Simulation summary

tetragonal zirconium oxide, ε_[100] = -0.8%, uniaxial
functional: DFT (PBE)
calculated energy band gap: 4.06 eV
experiment: unstrained ZrO2 (tetragonal, P42/nmc): band gap = 5.8 eV

cubic boron nitride, ε_[111] = -1.5%, uniaxial
functional: GW (G0W0@LDA)
calculated energy band gap: 6.29 eV
experiment: unstrained BN (zincblende, F-43m): band gap = 6.4 eV (300 K)

MgSnPbBr6 in P312
functional: HSE06@PBE
calculated energy band gap: 2.54 eV

cubic perovskite strontium zirconium oxide, +1% (111) biaxial strain
functional: DFT (PBEsol)
calculated energy band gap: 3.16 eV

iron(II) chloride in R-3m, +1.5% (0001) biaxial strain
functional: vdW-DF2
calculated energy band gap: 0.00 eV

Ni2CoMn in Pmmm, -0.8% (001) biaxial strain
functional: DFT (PBEsol)
remark: not the ground state
calculated energy band gap: 0.00 eV

Gd2Co7-type Ni7La2, +1% (0001) biaxial strain
functional: DFT (PBE)
calculated energy band gap: 0.00 eV

Mo3VN2 in C2/m
functional: DFT (PBE)
calculated energy band gap: 0.00 eV